According to HSE06 ΔSCF on r2SCAN+rVV10 geometries, a surface Hf atom (bonded to 6 O, and to O of the adsorbate; 1.6 Å below the adsorbate-free surface's top heavy atom; one of 2 alike) beside the adsorbed product of the step O-H* + VO(OiPr)3 → O-VO(OiPr)2* + iPrOH on hydroxylated m-HfO2(-111) slab with 2.3 singly coordinated and 2.3 bridge-bonded OH groups per nm² of surface (θ = 0.76 nm⁻²) (remark: its lab check passed, but had no case like this; the product may have lower forms; less sure for a transition metal in a compound) has a Hf 4f7/2 binding energy shift relative to the substrate peak of 0.16 eV.